First-principles data

Formula, Symmetry, System, Theory, Remark, Result
Cd1 Co2 P2, I4/mmm, under biaxial strain of +1.5% in the (100) plane, HSE, -, "density of states within about 0.2 eV of the Fermi level 0.287 states/eV per atom; energy relative to the unstrained cell 4.879 meV/atom; mean in-plane stress, positive in tension 3.975 GPa"
CdI2-type TiTe2, -, -, HSE06+D3(BJ), -, density of states within about 0.2 eV of the Fermi level 0.321 states/eV per atom; mean Fermi velocity 5.436 10⁵ m/s
Bi1 Sc1 Se1, I4/mmm, -, LDA, "doubtful: the k-mesh, or the interpolation on it, may be too coarse", density of states within about 0.2 eV of the Fermi level 0.127 states/eV per atom
Ag1 Cu1 Ga1, Cc, -, SG4, -, density of states within about 0.2 eV of the Fermi level 0.286 states/eV per atom
Cd1 Sc1 Se2, P4/mmm, -, LDA, -, density of states within about 0.2 eV of the Fermi level 0.476 states/eV per atom; mean Fermi velocity 5.681 10⁵ m/s
Hf1 O3 Y2, I4/mmm, at the lattice parameters of Y2HfN3, GGA-PBEsol, -, "density of states within about 0.2 eV of the Fermi level 0.454 states/eV per atom; Drude plasma energy (mean over directions) 6.974 eV; Drude plasma energy (in the basal plane) 7.615 eV; resistivity times mean free path, ρλ (mean over directions) 7.884 10⁻¹⁶ Ω m²; resistivity times mean free path, ρλ (in the basal plane) 6.741 10⁻¹⁶ Ω m²; resistivity times mean free path, ρλ (along c) 11.93 10⁻¹⁶ Ω m²"
CuAl3, Pmmn, -, vdW-DF-C09, -, density of states within about 0.2 eV of the Fermi level 0.299 states/eV per atom
W4VRu, P4/mmm, -, HSE12s, -, density of states within about 0.2 eV of the Fermi level 0.593 states/eV per atom
C2 Nb3, P4/mbm, -, optB88-vdW, -, density of states within about 0.2 eV of the Fermi level 0.439 states/eV per atom
Al1 La2 Te1, P4/mmm, at the lattice parameters of La2GaTe, HSE, -, density of states within about 0.2 eV of the Fermi level 0.678 states/eV per atom; mean Fermi velocity 3.393 10⁵ m/s
Ti2TaIr, P42/mmc, -, HSEsol, -, density of states within about 0.2 eV of the Fermi level 0.734 states/eV per atom
P1 Zn7, Fm-3m, -, rev-vdW-DF2, -, density of states within about 0.2 eV of the Fermi level 0.300 states/eV per atom